Simulation summary

Crystal	Symmetry	Method	Result
CoScTe	#216	r2SCAN	density 7.07 g/cm3; decomposition energy ΔEd (compound minus competing phases) 148 meV/atom; atomisation energy per atom 4.43 eV/atom
YSc3S6	Ia-3	r2SCAN	density 3.07 g/cm3; decomposition energy ΔEd (compound minus competing phases) 59 meV/atom; atomisation energy per atom 5.59 eV/atom
Ga2Si2O7	P21/c	r2SCAN	density 4.37 g/cm3; atomisation energy per atom 5.72 eV/atom
Mg4Al6O12S	#217	r2SCAN	density 2.57 g/cm3; decomposition energy ΔEd (compound minus competing phases) 44 meV/atom; atomisation energy per atom 5.92 eV/atom
Ti2VN3	#62	r2SCAN	density 5.58 g/cm3; decomposition energy ΔEd (compound minus competing phases) 12 meV/atom; atomisation energy per atom 6.47 eV/atom; electronic DOS g(EF) 0.28 per eV per atom
PbIn2O4	Pnma	r2SCAN+rVV10	density 8.84 g/cm3; decomposition energy ΔEd (compound minus competing phases) 36 meV/atom; atomisation energy per atom 4.52 eV/atom
Cu2B2SeS3	#5	r2SCAN+rVV10	density 4.61 g/cm3; decomposition energy ΔEd (compound minus competing phases) 17 meV/atom; atomisation energy per atom 4.47 eV/atom
SrCa2CuZn2Si3	Cmcm	LDA	density 4.04 g/cm3; decomposition energy ΔEd (compound minus competing phases) 20 meV/atom; electronic DOS g(EF) 0.20 per eV per atom